DFT results

## rhombohedral Rh2AuIn4 (R-3m, no. 166)
r2SCAN results
shortest Rh–In bond length: 2.69 Å
shortest Rh–Au bond length: 2.80 Å

## monoclinic Cu2HfTe3 (P21/m, no. 11)
r²SCAN+rVV10 results
shortest Cu–Te bond length: 2.62 Å
NN Cu–Cu separation: 2.63 Å
shortest Hf–Te bond length: 2.71 Å

## Rb2HgU3Se8 (P1)
r²SCAN+rVV10 results
shortest U–Se bond length: 2.69 Å
shortest Hg–Se bond length: 3.03 Å
shortest Rb–Se bond length: 3.39 Å

## Cs2TcI5Cl (I4mm)
r²SCAN+rVV10 results
shortest Tc–Cl bond length: 2.38 Å
shortest Tc–I bond length: 2.73 Å
shortest Cs–I bond length: 3.97 Å

## Ho2Cr2C3 (C2/m)
r2SCAN results
shortest Cr–C bond length: 1.88 Å
shortest Ho–C bond length: 2.44 Å

## orthorhombic Sr2MnInS5 (Cmc21, no. 36)
r2SCAN results
shortest In–S bond length: 2.40 Å
shortest Mn–S bond length: 2.46 Å
shortest Sr–S bond length: 2.91 Å

## rhombohedral CaAcBiTe (R3m, no. 160)
r²SCAN+rVV10 results
shortest Ca–Bi bond length: 3.24 Å
shortest Ca–Te bond length: 3.30 Å
shortest Ac–Bi bond length: 3.33 Å

## monoclinic Fe2Co2Ni3 (C2/m, no. 12)
r2SCAN results
shortest Fe–Ni bond length: 2.41 Å
NN Co–Co separation: 2.43 Å

## SrIn4Ga (Cmcm)
r2SCAN results
shortest In–Ga bond length: 2.91 Å
NN In–In separation: 3.14 Å
shortest Sr–In bond length: 3.42 Å

## monoclinic Ca2Tc2CP2 (C2/m, no. 12)
r2SCAN results
shortest Tc–C bond length: 1.90 Å
shortest Tc–P bond length: 2.34 Å
shortest Ca–C bond length: 2.68 Å

## monoclinic RaSn5Br12 (C2/m, no. 12)
r²SCAN+rVV10 results
shortest Sn–Br bond length: 2.98 Å
shortest Ra–Br bond length: 3.28 Å

## triclinic CsPu2O8 (P1, no. 1)
r2SCAN results
shortest Pu–O bond length: 1.78 Å
shortest Cs–O bond length: 3.09 Å

## monoclinic K4Np3MoO12 (C2/m, no. 12)
r²SCAN+U results
shortest Np–O bond length: 2.02 Å
shortest Mo–O bond length: 2.16 Å
shortest K–O bond length: 2.93 Å

## monoclinic Y6P3TeSe2 (C2/m, no. 12)
r2SCAN results
shortest Y–P bond length: 2.75 Å
shortest Y–Se bond length: 2.97 Å
shortest Y–Te bond length: 3.06 Å

## orthorhombic Ca2Au7 (Cmcm, no. 63)
r2SCAN results
NN Au–Au separation: 2.72 Å
shortest Ca–Au bond length: 3.09 Å

## rhombohedral Sc6PuO12 (R-3, no. 148)
r²SCAN+U results
shortest Pu–O bond length: 2.05 Å
shortest Sc–O bond length: 2.06 Å

## MgZrRhPd (F-43m)
r2SCAN results
shortest Mg–Pd bond length: 2.79 Å
shortest Mg–Rh bond length: 2.79 Å
shortest Zr–Rh bond length: 2.79 Å

## orthorhombic TiRh4Ir (Cmmm, no. 65)
r2SCAN results
shortest Ti–Rh bond length: 2.68 Å
shortest Rh–Ir bond length: 2.69 Å
NN Rh–Rh separation: 2.70 Å

## tetragonal LaSc2Al (P4/mmm, no. 123)
r2SCAN results
shortest Sc–Al bond length: 2.95 Å
NN La–La separation: 3.38 Å

## orthorhombic SmCoGe (Pnma, no. 62)
r2SCAN results
shortest Co–Ge bond length: 2.52 Å
shortest Sm–Co bond length: 2.88 Å

## wülfingite (Zn(OH)2)
r2SCAN results
shortest O–H bond length: 0.98 Å
shortest Zn–O bond length: 1.94 Å

## orthorhombic Ca2NpO4 (Pbam, no. 55)
r2SCAN results
shortest Np–O bond length: 2.20 Å
shortest Ca–O bond length: 2.31 Å

## monoclinic K3Na3CrBr8 (C2/m, no. 12)
r²SCAN+U+rVV10 results
shortest Cr–Br bond length: 2.60 Å
shortest Na–Br bond length: 2.94 Å
shortest K–Br bond length: 3.20 Å

## CaLaCuSn (F-43m)
r2SCAN results
shortest Ca–Cu bond length: 3.27 Å
shortest Ca–Sn bond length: 3.27 Å
shortest La–Cu bond length: 3.27 Å

## monoclinic CaBi2RhO6 (P21/c, no. 14)
r2SCAN results
shortest Rh–O bond length: 1.99 Å
shortest Bi–O bond length: 2.30 Å
shortest Ca–O bond length: 2.31 Å

## tetragonal Sc2HfZr4Ti (P4/mmm, no. 123)
r2SCAN results
shortest Sc–Zr bond length: 3.16 Å
shortest Zr–Ti bond length: 3.16 Å
shortest Sc–Hf bond length: 3.18 Å

## Ba4CaF10 (I4/m)
r2SCAN results
shortest Ca–F bond length: 2.45 Å
shortest Ba–F bond length: 2.65 Å

## orthorhombic CsSiB3O7 (Pna21, no. 33)
r2SCAN results
shortest B–O bond length: 1.34 Å
shortest Si–O bond length: 1.61 Å
shortest Cs–O bond length: 3.02 Å

## monoclinic BiHgBr5 (C2/c, no. 15)
r²SCAN+rVV10 results
shortest Hg–Br bond length: 2.56 Å
shortest Bi–Br bond length: 2.83 Å

## Li2YNpTe4 (P2/m)
r²SCAN+rVV10 results
shortest Li–Te bond length: 3.02 Å
shortest Y–Te bond length: 3.08 Å
shortest Np–Te bond length: 3.13 Å

## orthorhombic La2Al3Sn (Pmm2, no. 25)
r2SCAN results
NN Al–Al separation: 2.54 Å
shortest Al–Sn bond length: 2.66 Å
shortest La–Al bond length: 3.36 Å

## tetragonal YSc4 (I4/mmm, no. 139)
r2SCAN results
NN Sc–Sc separation: 3.23 Å
NN Y–Y separation: 3.44 Å